First-principles data

Crystal & Space group & Case & Method & Remark & Result \\
\hline
Sc2CdS4 & Fd-3m, No. 227 & - & DFT-LDA & - & heat of formation -1.7 eV per atom \\
RhCo4Pt3 (010) surface & C2/m, No. 12 & 6.6 Å film & WC & doubtful: it includes the strain energy of another functional's geometry & surface energy per unit area 2.7 J/m² \\
Fe2PdB2 & P4/mbm, No. 127 & - & HSE06 hybrid DFT & - & computed band gap 0.0 eV \\
Cu5Al & P-62m & (10-10) surface, 15.3 Å film & PET-OMAD-S (machine-learned potential) & - & surface energy per unit area 1.9 J/m² \\
CuZnP2O7 & C2 & neutral Cu interstitial, 33-atom cell & GAM & - & total spin magnetic moment of the cell 2 μB; highest spin moment of any atom 0.461 μB \\
InAl4Sb5 & I-4m2 & - & DFT (PBEsol) & doubtful & electron effective mass 0.13 m0 \\
Ge2As2Te5 & P-3m1 & - & r2SCAN+rVV10 & - & computed largest gap near EF 0.301 eV; computed E_LUMO − E_HOMO 0.301 eV \\
LaPd5 & Cmmm & - & optPBE-vdW & - & DOS near EF (about ±0.4 eV) 0.730 states/eV per atom \\
La3Ir2PtSn3 (10-10) surface & P-62m, No. 189 & 13.0 Å film & v2-sregTM & - & workfunction 2.8 eV \\
BaPdSbO6 & P312 & - & r2SCAN meta-GGA & - & DOS near EF (about ±0.4 eV) 0.610 states/eV per atom \\
Sc2Te & - & (100)-oriented film, about 8 Å thick, with Al for the outermost Sc & vdW-DF3-opt1 & - & DOS near EF (about ±0.2 eV) 1.138 states/eV per atom \\
4Hc-TaSe2 & P6_3mc, No. 186 & point defect C_Se (site 1 of 4), 1 in 24 & HSE06+D3(BJ) & doubtful: it includes the strain energy of another functional's geometry & substitutional energy 3.2 eV \\